DFT results

HSE06@PBE predicts that a 2D form of arsenic(III) selenide (As$_{2}$Se$_{3}$) (biaxially strained in plane by -1.2%) has a theoretical lowest direct band-gap energy E$_{dir}$ of 1.399 eV.
HSE06 gives Al$_{5}$InP$_{3}$Sb$_{3}$ [P3m1, trigonal] (under biaxial strain of +1.6% in the (0001) plane, other dimensions fixed) a theoretical lowest direct band-gap energy E$_{dir}$ of 0.241 eV.
DSH gives chlorine (Cl) [Cmce, orthorhombic] (+0.75% axial strain in the [100] direction) a theoretical lowest direct band-gap energy E$_{dir}$ of 6.565 eV.
HSE06+D3(BJ) gives C$_{18}$H$_{8}$N$_{4}$O$_{2}$ [C2/m, monoclinic] a theoretical lowest direct band-gap energy E$_{dir}$ of 2.874 eV.
AM05 predicts that Hg$_{2}$Mg$_{3}$STe$_{4}$ [R3m, rhombohedral] has a theoretical lowest direct band-gap energy E$_{dir}$ of 0.418 eV.
N12 predicts that VTaP$_{2}$O$_{10}$ [P4mm, tetragonal] (at 4 gigapascals) has a theoretical lowest direct band-gap energy E$_{dir}$ of 1.625 eV.
In experiments on Al2SiO5 (P-1), the band gap is 9.4 eV (kyanite, 300 K, normal-incidence specular reflectance). mBJ predicts that kyanite (Al2SiO5) [P-1] has a theoretical lowest direct band-gap energy E$_{dir}$ of 7.755 eV.
HSE06 predicts that Al$_{5}$BNP$_{3}$As$_{2}$ [Pm, monoclinic] ((100)-plane biaxial strain: +1%) has a theoretical lowest direct band-gap energy E$_{dir}$ of 0.701 eV, a strain energy per atom of 2.175 meV/atom and an average of the two in-plane principal stresses (tension taken as positive) of 1.984 GPa.
r²SCAN predicts that Y2NbVO8 [I-4m2] has a theoretical lowest direct band-gap energy E$_{dir}$ of 3.754 eV.
HISS+SOC predicts that IBrCl2 [P-1] has a theoretical lowest direct band-gap energy E$_{dir}$ of 2.961 eV and a hole effective mass m$_{h}$* harmonically averaged over directions of 2.187 m_e.
M06-SX predicts that Cd$_{3}$Pb$_{3}$SSe$_{5}$ [P3m1, trigonal] has a theoretical lowest direct band-gap energy E$_{dir}$ of 1.299 eV.
rVV10 predicts that C2H4N2Se2 [P21/c] (at 1 GPa) has a theoretical lowest direct band-gap energy E$_{dir}$ of 1.518 eV.